Calculated properties

Q: What does PBEsol give for a Zn_Mg center in AgMg in R3̄m (Zn doping level: 25%)?
A: The unit-cell parameter a is 2.961 angstrom, the lattice parameter c is 13.64 angstrom, the mean distance between the dopant and its 12 nearest neighbours is 2.903 angstrom and the lattice volume change on a per-atom basis is -4.570 %.

Q: What does PBE give for Hg substituting for K in K2TaNbO6 in Fm-3m (1 in 6)?
A: The unit-cell parameter a is 8.060 angstrom, the mean distance between the dopant and its 12 nearest neighbours is 2.872 angstrom and the lattice volume change on a per-atom basis is 0.193 %.